DFT results

We ran r²SCAN+rVV10 on the short-circuited TiN(111)/wz-Al0.67Sc0.33N(0001)/TiN(111) heterostructure with each electrode terminated by its Ti plane (8 cation planes thick, ordered alloy with zigzag chains of the rarer cation, rock-salt TiN strained to fit the film, abrupt single-domain model, with Ru in place of the metal of the electrode's first plane at its top interface, at the top electrode) (remark: this method missed its lab check; the electrode is strained by up to 5.6%; an electrode reconstructed; includes any change in the interface's bonding) and found that its ΔΦB for electrons (P away from electrode − P toward electrode) is -0.07 eV and its effective screening length of the electrodes is -0.003 Å.
When a shorted metal-ferroelectric-metal structure of Pca2_1 Hf0.5Zr0.5O2(001) with Mo(110) as top and bottom electrodes (8 cation planes thick, ordered alloy, bcc Mo strained to fit the film, abrupt single-domain model, polarization counted from cubic fluorite, with 1/2 N added for each outermost cation at its top interface, at the bottom electrode) is calculated with LDA on r²SCAN+rVV10 geometries (remark: the same calculation in r2SCAN+rVV10 missed its lab check; includes any change in the interface's bonding), the ΔΦB for electrons (P away from electrode − P toward electrode) is -0.03 eV.
When a shorted metal-ferroelectric-metal structure of Pca2_1 HfO2(111) with Ru(0001) as top and bottom electrodes (6 cation planes thick, hcp Ru strained to fit the film, abrupt single-domain model, polarization counted from cubic fluorite, with 1/2 F added for each outermost cation at its top interface, at the bottom electrode) is calculated with LDA on r²SCAN+rVV10 geometries (remark: the same calculation in r2SCAN+rVV10 missed its lab check; includes any change in the interface's bonding), the ΔΦB for electrons (P away from electrode − P toward electrode) is -0.16 eV.
When a wurtzite-phase ZnO (0001) layer between two grounded Co (0001) contacts (film of 8 cation planes, hcp Co strained in-plane to the film, abrupt interfaces and a single domain) is calculated with RPBE on r²SCAN+rVV10 geometries (remark: the same calculation in r2SCAN+rVV10 missed its lab check; an electrode reconstructed; carriers spilled into the film in r2SCAN+rVV10, so barriers and fields reflect a pinned band edge, not the interface; includes any change in the interface's bonding), the ΔΦB for electrons (P away from electrode − P toward electrode) is -0.82 eV.